Simulation summary

At the GGA-PBE level, Al13Os4 [C2/m] shows a shortest Al–neighbor distance in the first coordination shell of 2.480 Å and a maximum first-shell bond length around aluminum of 3.345 Å.
At the GGA-PBEsol level, ordered Ga₀.₇₅Al₀.₂₅N [Pm] shows a shortest Al–neighbor distance in the first coordination shell of 1.895 Å and a maximum first-shell bond length around aluminum of 1.904 Å.